First-principles data

An O atom (bonded to 1 In and 2 Zn; to 1 In, 1 Ga and 2 Zn without the defect; 2.89 Å from the defect) at an O vacancy holding one H (charge +1; as H on metal; the missing O was bonded to 1 In, 2 Ga and 1 Zn; nearest metals Ga at 2.0 Å, Ga at 2.0 Å, Zn at 2.1 Å, In at 2.4 Å and Zn at 3.7 Å) in amorphous InGaZnO4 of low density (5.24 g/cm³) was studied in LAK on r²SCAN geometries (remark: such values missed their lab check; a learned potential made the glass; the structure isn't a minimum in HSE06), where its quadrupole coupling C_Q of ¹⁷O equals 2.79 MHz.